Cd$_{3}$MnS$_{3}$Se (Amm2, #38)
functional: MACE-MPA-0+D3(BJ) (machine-learned potential)
remark: without LO-TO splitting
top zone-centre optical mode: 296 cm-1

D022 niobium trialuminide, (110)-plane biaxial strain: -1%
functional: LDA (VWN)
D(E) averaged from about 0.2 eV below to about 0.2 eV above E$_{F}$: 0.161 states/eV per atom
average v$_{F}$: 2.887 10⁵ m/s

Al$_{3}$As$_{2}$B$_{3}$Sb$_{4}$ (P3m1, #156)
functional: r²SCAN
unit cell dimension a: 3.922 Å
lattice constant c: 19.66 Å
ρ$_{calc}$: 4.755 g/cm³
mean nearest-neighbor separation: 2.341 Å

As$_{2}$CaCu$_{4}$ (R-3m, #166)
functional: r²SCAN
cell volume per atom: 15.9 Å3/atom

BiO$_{6}$Pb$_{2}$Sc (R-3, #148), +1.5% uniaxial deformation along [0001]
functional: HSE06
unit cell dimension a: 5.836 Å
lattice constant c: 14.47 Å
ρ$_{calc}$: 8.924 g/cm³
mean nearest-neighbor separation: 2.189 Å
shortest bond length from Sc to its first coordination sphere: 2.115 Å
d$_{max}$ from Sc to its first coordination shell: 2.115 Å

SnZrVTe6 (Cm)
functional: HSE06
remark: doubtful: it includes the strain energy of another functional's geometry
formation energy from the elements: -0.55 eV atom⁻¹

Cu$_{2}$Se$_{2}$TeZr (Imm2, #44)
functional: r²SCAN
formation energy from the elements: -0.60 eV atom⁻¹

Ta$_{2}$Te$_{8}$VW (P3m1, #156), (0001)-plane biaxial strain: +1.6%
functional: rev-vdW-DF2
spin polarization near E$_{F}$: -5.54 %
highest spin moment of any atom: 0.924 Bohr magnetons
average of the two in-plane principal stresses (tension taken as positive): 2.005 GPa

germanium monosulfide (Pmma, #51)
functional: mBEEF
remark: doubtful
median optical excitation energy: 4.997 eV

CsKNH5 (Cm)
functional: SCAN
CBM effective mass: 1.01 m_0

Sc2Te3 (Fddd), +3.6% shear strain between [100] and [001]
functional: HSE06
calculated VBM–CBM gap: 0.66 eV

Ge$_{3}$Si$_{5}$W$_{4}$ (Cm, #8), (010)-plane biaxial strain: +1.2%
functional: r²SCAN
unit cell dimension a: 8.033 Å
lattice constant b: 4.586 Å
lattice constant c: 9.328 Å
ρ$_{calc}$: 10.57 g/cm³
mean nearest-neighbor separation: 2.627 Å
shortest bond length from Si to its first coordination sphere: 2.612 Å

Mg$_{4}$S$_{7}$SeZn$_{4}$ (P3m1, #156), (10-10)-plane biaxial strain: -3%
functional: r²SCAN
cell volume per atom: 20.8 Å3/atom

AgAl$_{3}$Ba$_{2}$Mg$_{4}$ (P-4m2, #115)
functional: BEEF-vdW
formation energy from the elements: -0.10 eV atom⁻¹

AlAs$_{6}$BGa$_{4}$ (P3m1, #156), (11-20)-plane biaxial strain: -1%
functional: HSE06
unit cell dimension a: 3.891 Å
lattice constant c: 19.08 Å
ρ$_{calc}$: 5.046 g/cm³
mean nearest-neighbor separation: 2.338 Å
shortest bond length from Ga to its first coordination sphere: 2.403 Å
d$_{max}$ from Ga to its first coordination shell: 2.436 Å

Pb$_{3}$SeTe$_{5}$Zn$_{3}$ (P3m1, #156)
functional: LDA
calculated VBM–CBM gap: 0.18 eV

Au2AgIn (I4/mmm)
functional: rSCAN
formation energy from the elements: -0.15 eV atom⁻¹

MnFe6Ge (P-6m2), +2.4% uniaxial strain along [11-20]
functional: SevenNet-0 (machine-learned potential)
cell volume per atom: 11.6 Å3/atom

Br$_{2}$ISn (C2/m, #12), (001)-plane biaxial strain: -3%
functional: evGW0@r2SCAN
calculated VBM–CBM gap: 4.39 eV

InGa5Al2As8 (C2), at 3 GPa
functional: HSE06
calculated VBM–CBM gap: 1.66 eV

InNbSiTa (P-3m1, #164)
functional: PBEsol
D(E) averaged from about 0.2 eV below to about 0.2 eV above E$_{F}$: 0.587 states/eV per atom
arithmetic mean of the Voigt and Reuss shear moduli: 59.72 GPa
Hill-averaged Young's modulus: 155.7 GPa
single-crystal elastic constant C11: 180.8 GPa
single-crystal elastic constant C12: 87.81 GPa
single-crystal elastic constant C13: 119.9 GPa

CaPPd$_{2}$Si (I4mm, #107), +1% uniaxial deformation along [100]
functional: HSE06
D(E) averaged from about 0.2 eV below to about 0.2 eV above E$_{F}$: 0.306 states/eV per atom

MgNi$_{2}$Ta (P4/mmm, #123)
functional: PBEsol
single-crystal elastic constant C13: 72.29 GPa
single-crystal elastic constant C33: 170.6 GPa
single-crystal elastic constant C44: 51.72 GPa
Hill-averaged Poisson ratio: 0.299
v$_{L}$ (polycrystal): 4.524 km s⁻¹
v$_{t}$ (polycrystal): 2.424 km s⁻¹

EuRh$_{2}$ (Fd-3m, #227)
functional: PBEsol+SOC
D(E) averaged from about 0.2 eV below to about 0.2 eV above E$_{F}$: 2.455 states/eV per atom
highest spin moment of any atom: 6.361 Bohr magnetons
maximum absolute local orbital moment: 0.637 Bohr magnetons

AsB$_{2}$In$_{2}$PSb$_{2}$ (Amm2, #38)
functional: HSE06
calculated VBM–CBM gap: 0.00 eV

BiTh (Imma, #74)
functional: HSEsol+SOC
remark: doubtful: it includes the strain energy of another functional's geometry
energy relative to the R-3m ordering: -41.99 meV atom⁻¹

HfZr5C3N3 (Cm), -2.4% biaxial strain in the (001) plane
functional: PBEsol
cell volume per atom: 11.8 Å3/atom

Al$_{2}$As$_{3}$Ga$_{2}$N (P-4m2, #115), at the lattice parameters of In$_{2}$Al$_{2}$NAs$_{3}$
functional: HSE06
calculated E$_{g}$^dir: 0.746 eV

Sr2FeIr4Ge3 (P-4m2)
functional: PBEsol
D(E) averaged from about 0.2 eV below to about 0.2 eV above E$_{F}$: 0.590 states/eV per atom
spin polarization near E$_{F}$: -32.16 %
highest spin moment of any atom: 2.751 Bohr magnetons

Ni$_{4}$Sc$_{3}$Zn$_{2}$ (C2/m, #12), at the lattice parameters of Sc$_{3}$Pd$_{4}$Zn$_{2}$
functional: PBEsol
D(E) averaged from about 0.2 eV below to about 0.2 eV above E$_{F}$: 0.653 states/eV per atom
arithmetic mean of the Voigt and Reuss shear moduli: 22.36 GPa
Hill-averaged Young's modulus: 58.38 GPa
Hill-averaged Poisson ratio: 0.306
v$_{L}$ (polycrystal): 3.768 km s⁻¹
v$_{t}$ (polycrystal): 1.994 km s⁻¹

AsGa$_{3}$N$_{2}$ (R32, #155)
functional: r2SCAN+rVV10
formation energy from the elements: -0.13 eV atom⁻¹

Sr2PbO4 (I4/mmm)
functional: vdW-DF-C09
bulk modulus K: 102 GPa